HSE06 predicts that Si incorporated on the Al sublattice paired with Y incorporated on the Al sublattice in 2H-AlN (charge 0, spin 1/2, about C1 symmetry, nucleus: Al with 4 N at 1.88 to 1.90 Å, 3.12 Å from the atom with the most spin) (remark: the isotropic part lacks core polarization) has a ²⁷Al isotropic hyperfine coupling constant of 55.1 MHz and a ²⁷Al dipolar hyperfine coupling b (A∥ = a_iso + 2b) of 2.59 MHz.
PBEsol on HSE06 geometries predicts that Cl incorporated on the O sublattice paired with Hf incorporated on the Al sublattice in α-Al2O3 [#167] (charge +1, spin 1/2, about C1 symmetry, nucleus: Al with 6 O at 1.84 to 2.00 Å, 3.48 Å from the atom with the most spin) (remark: the isotropic part lacks core polarization) has a ²⁷Al isotropic hyperfine coupling constant of 28.5 MHz and a ²⁷Al dipolar hyperfine coupling b (A∥ = a_iso + 2b) of 1.61 MHz.